Formula & Symmetry & Case & Theory & Result \\
\hline
Hg2SeTe & Pmc21 & (010) surface, 7.7 Å film & DFT-PBE & EA 4.3 eV \\
Al1 In1 N5 Sc3 & No. 8 & - & PET-MAD-S 1.6+D3(BJ) (machine-learned potential) & average volume per atom 11 Å³ per atom \\
Al2 Co1 Ni1 & No. 63 & - & MACE-MPA-0 (machine-learned potential) & average volume per atom 12 Å³ per atom \\
Bi3 Sb1 Se3 Te3 & No. 8 & - & PET-OMAD-S (machine-learned potential) & average volume per atom 30 Å³ per atom \\
Al2 Bi1 P1 & No. 160 & - & DFT-PBE & average volume per atom 26 Å³ per atom \\
β′-AgCd & - & - & DFT-PBEsol & N(E) within ~0.4 eV of EF 0.275 states/eV per atom \\
eta-AuSn₄ & No. 68 & (0 0 1) surface, 13.1 Å film & MACE-MPA-0 (machine-learned potential) & surface energy per unit area 0.4 J m⁻² \\
Al1 In3 P3 Sb1 & No. 25 & - & DFT-r2SCAN & conduction-band effective mass 0.09 mₑ \\
scheelite-type HfGeO₄ & - & (0 0 1) surface, 10.6 Å film & HSE06@PBE & IP 8.8 eV \\
InGa2P2As & Imm2 & (010) surface, 6.0 Å film & PBEsol+D3(BJ) & work function 5.0 eV \\
Ge1 S2 Se2 Sn1 & No. 12 & - & HSE06@PBE & computed Eg^dir 1.143 eV \\
Mo4S3Te5 & Pm & sheet, 2 layers & PBE+D3(BJ) & mean nearest-neighbour distance 2.562 Å; thickness between the outermost atoms 23.33 Å; average interlayer distance d 12.87 Å \\
AuCd-type MoPt & - & (1 0 0) surface, 6.8 Å film & MEAM (force field) & surface energy per unit area 2.3 J m⁻² \\
Ge5 Si1 & No. 119 & (1 0 0) surface, 6.0 Å film, hydrogen-capped & DFT (LDA) & EA 2.8 eV \\
O4 P1 V1 & No. 82 & - & DFT-PBE & lattice parameter a 5.234 Å; lattice constant c 7.631 Å; density ρ 2.318 g/cm3; mean nearest-neighbour distance 1.609 Å; smallest interatomic separation 1.552 Å \\
Pb2 Rh1 & No. 140 & (1 0 1) surface, 4.4 Å film & DFT-PBE & N(E) within ~0.2 eV of EF 0.817 states/eV per atom \\